## hydroxylated α-cristobalite SiO<sub>2</sub>(101) (single silanols, 4.9 OH/nm²), surface O atom (bonded to Si, and to Al of the adsorbate; 0.3 Å below the adsorbate-free surface's top heavy atom) beside the adsorbed product of the step O-AlEt2* + O3 → O-AlEt(CH2CH2-OOOH)* (earlier: AlEt3 monomer binds at O-H and loses Et as C2H6), coverage 0.61 per nm²
r2SCAN+rVV10 results
remark: the product may have lower forms
d(O–Si): 1.59 angstrom
substrate–adsorbate bond distance d(O–Al): 1.75 angstrom